| Compound | Case | Functional | Remark | Energy relative to 0.875 rutile TiO2 + 0.063 corundum Al2O3 [meV per formula unit] |
|---|---|---|---|---|
| rutile TiO2 with 2 Al for Ti and 1 O vacancy in 16 formula units | one quasi-random cell, stress-free | DFT-PBEsol | not checked against measurements | 93.0 |